NaCsTe (100) surface (P4/nmm), 7.9-Å-thick slab
functional: r²SCAN
calculated bandgap energy: 2.07 eV